F⁻ attack on a Si(OSiH3)(OH)F-OSiH3 cluster representing SiO2 with Si–O bond rupture in aqueous medium, 3 further explicit waters, etchant at 1 mol/L, associative path by LC-ωPBE-D3(BJ)/SMD//B3LYP-D4 (remark: this method missed its lab check) → Gibbs free energy of association of the separated reactants into the reactant complex at 25 °C 19.6 kJ mol⁻¹, ΔG‡(TS1) vs. separated reactants (Si–F formation, 25 °C) 37.3 kJ mol⁻¹, free energy of the adduct intermediate relative to the isolated reactants at 25 °C 9.8 kJ mol⁻¹, Gibbs free energy of TS2 (Si–O bond cleavage) relative to the separated reactants at 25 °C 80.0 kJ mol⁻¹, product-complex free energy at 25 °C, referenced to the free reactants 22.7 kJ mol⁻¹
aqueous cleavage of the Ga-O bond of Ga(OH)2(H2O)-OSn(OH)3 (a cluster model of an oxide of In, Ga, Zn or Sn, such as IGZO or ITO) by acid hydrolysis with H3O⁺, 3 further explicit waters, etchant at 1 mol/L, hydrolysis by r2SCAN-D4/SMD//B3LYP-D4 (remark: this method missed its lab check; includes the metal's uptake of water; the metal may hold too few waters; forms with a further bridge, which can be much lower, were left out) → Gibbs free energy of association of the separated reactants into the reactant complex at 25 °C -71.6 kJ mol⁻¹, ΔGTS relative to the free reactants for Ga–O bond scission at 25 °C -24.2 kJ mol⁻¹, product-complex free energy at 25 °C, referenced to the free reactants -48.9 kJ mol⁻¹